Crystal  Symmetry  Case  Functional  Remark  Result  experiment
IrCrTe  Cmcm  -  r2SCAN+rVV10  -  density of electronic states g(E) within roughly 0.2 eV on either side of the Fermi level 0.354 states/eV per atom  -
AlIn2PAs2  P3m1  -  r2SCAN meta-GGA  -  ΔHf -0.44 eV per atom  -
Fe6CGe2  P-62m  -  DFT (PBEsol)  -  density of electronic states g(E) within roughly 0.2 eV on either side of the Fermi level 0.762 states/eV per atom; degree of spin polarisation around EF -59.28 %; GH 80.03 GPa; aggregate Young's modulus Y (VRH) 214.1 GPa; second-order elastic constant C11 307.3 GPa; second-order elastic constant C12 203.5 GPa  -
GaCuAu4  Cmmm  -  HSE06 hybrid DFT  doubtful: it relaxed to a cell whose proportions differ from the given one's by over 8%  lowest zone-center optical phonon frequency (negative if imaginary) 49.11 1/cm  -
VMn3Ag3S8  R-3m  (0001)-plane biaxial strain: +0.75%  r2SCAN meta-GGA  -  magnetic moment 0.87 Bohr magnetons per atom  -
Zr2AuAg3K4S8  C2  -  HSE06 hybrid DFT  doubtful  direction-averaged hole mass mh (harmonic mean) 0.766 m_e  -
GaZn2Pt  P6_3/mmc  -  mTASK  doubtful: the k-mesh, or the interpolation on it, may be too coarse  density of electronic states g(E) within roughly 0.2 eV on either side of the Fermi level 0.197 states/eV per atom  -
IrUGe2  Immm  -  DFT-LDA  -  calculated bandgap energy 0.00 eV  -
Zn5HgSTe3Se2  Pm  -  GLLB-SC  -  average electron effective mass 0.09 m_e  -
TiMnF6  Fm-3m  (111)-plane biaxial strain: -1.5%  WC  doubtful  average electron effective mass 2.51 m_e  -
RhW  Pmma  -  r2SCAN meta-GGA  -  bulk modulus B 316 GPa  -
V5Se2S2  C2/m  +2.4% biaxial strain in the (001) plane  PET-OMat-S (machine-learned potential)  -  strain energy 10.75 meV atom⁻¹; average in-plane normal stress (+ tensile, − compressive) 4.702 GPa  -
AlFeRuCr  F-43m  -  PET-OMat-S (machine-learned potential)  -  average volume per atom 12.4 Å³/atom  -
YZnGa  Imm2  -  vdW-DF  -  density of electronic states g(E) within roughly 0.2 eV on either side of the Fermi level 0.631 states/eV per atom  -
SnCo2Sc  P4/mmm  P4/mmm site ordering, fraction of unlike pairs = 67%  DFT-LDA  -  magnetic moment 0.11 Bohr magnetons per atom  SnCo2Sc (Fm-3m): saturation moment per atom 0.255 μB (at 4.2 or 5 K)
TaY3O7  Cmcm  -  HSEsol  -  calculated bandgap energy 4.98 eV  -
YLaO3  P-6m2  (0001)-plane biaxial strain: +1.6%  r2SCAN meta-GGA  -  direction-averaged hole mass mh (harmonic mean) 1.669 m_e; strain energy 6.508 meV atom⁻¹; average in-plane normal stress (+ tensile, − compressive) 3.293 GPa  -
EuNi4Sb2  P42/mnm  -  MACE-MPA-0 (machine-learned potential)  -  ΔHf -0.35 eV per atom  -
S2As2O9  P2_1/c  under 2 GPa  HSE06+D3(BJ)  -  calculated direct gap Eg,dir 6.144 eV  -
B11 AgTi  P4/nmm  +1.6% strain applied along the [110] axis  EAM (force field)  -  strain energy 0.592 meV atom⁻¹; uniaxial stress (tension positive) 0.665 GPa  -
CuPt6Fe  P4/mmm  -  EAM (force field)  -  second-order elastic constant C44 99.75 GPa; Hill-averaged Poisson ratio 0.370; polycrystalline longitudinal elastic wave velocity vl 4.391 km/s; aggregate shear-wave velocity VS 1.997 km/s; θD from elastic constants 278.6 K  -
Ni3PtS6  R3  -  PBEsol+SOC  -  density of electronic states g(E) within roughly 0.2 eV on either side of the Fermi level 0.566 states/eV per atom  -
SnPt2Sc  Cmcm  in the unit cell of ScPt2Ge  HSE06 hybrid DFT  -  calculated bandgap energy 0.00 eV  -
Pb4H6Cl10Si4  P-1  -  SCAN+rVV10  -  calculated direct gap Eg,dir 2.596 eV  -